DFT-PBE gives BiAgS (space group #62) a unit-cell edge length a of 12.52 Å, a b-axis lattice constant of 4.401 Å, a cell parameter along the c axis of 6.365 Å, a theoretical density of 6.609 g/cm3, a nearest-neighbor distance averaged over all atoms of 2.551 Å and a shortest interatomic distance of 2.530 Å.

DFT-PBEsol gives K3B2TaNb2O12 (space group #38) a formation energy per atom of -2.64 eV atom⁻¹.